La2AuGa7 in P-4m2, Cu substituting for Au, 1 in 4; HSE06; electronic density of states near the Fermi level (within about 0.4 eV) 0.233 states/eV per atom
LiCrCoIO$_6$ in R3; r2SCAN; net spin moment 0.50 μB per atom
intermetallic Pd$_4$NiCuSn$_2$ in Pmmm, Ag$_\text{Ni}$, 1/4 substitution; HSE06; electronic density of states near the Fermi level (within about 0.4 eV) 0.332 states/eV per atom
calcium gold aluminum germanide Ca$_3$AuAl$_3$Ge$_2$ in P31m; HSE06; electronic density of states near the Fermi level (within about 0.4 eV) 0.142 states/eV per atom
intermetallic MoIr$_3$ in P6$_3$/mmc, In$_\text{Mo}$, x_In = 16.7%; EV93; electronic density of states near the Fermi level (within about 0.4 eV) 0.530 states/eV per atom
Mn$_2$Co$_2$Ni$_2$Au$_2$N in Fmmm; LDA (remark: doubtful: it includes the strain energy of another functional's geometry); mixing enthalpy with respect to I4/mmm Mn$_2$Ni$_4$Au$_2$N and I4/mmm Mn$_2$Co$_4$Au$_2$N 4.478 meV atom⁻¹
SnBiSbTe4 in P2/m, sheet, 1 layer; r²SCAN+rVV10; electron affinity χ 4.21 eV
tin silicide Sn$_2$Si$_5$ in C2/m, (001)-oriented surface, 9.2 Å film with H-terminated surfaces; HISS; electron affinity χ 3.68 eV
Ba4SbBr5 in C2/m, (010) surface, 7.4 Å film; PET-MAD-S 1.6 (machine-learned potential); surface formation energy 0.40 J m⁻²
intermetallic MgCu$_5$ in F$\bar{4}$3m, Zn$_\text{Mg}$, 1/4 substitution; revTPSS; electronic density of states near the Fermi level (within about 0.4 eV) 0.335 states/eV per atom
scandium zirconium antimonide Sc$_5$ZrSb$_6$ in C2/m, neutral V$_\text{Sc}$ (site 3 of 3), 48-atom cell, chemical potentials of the pure elements; BEEF-vdW (remark: doubtful: it includes the strain energy of another functional's geometry); formation energy E$_f$ 2.54 eV
Ga2AlB2As5 in Cm, Ge substituting for B (site 1 of 2), 1 in 12; LDA; computed occupied-unoccupied gap 0.000 eV